Calculated properties

Ir2LuSc [No. 123] | r2SCAN, from the Fermi surface | mean plasma energy ħω_p 4.39 eV